First-principles data

Zr2Rh6B (Fm-3m) was studied in GGA-PBEsol, where its bulk modulus B equals 245 GPa.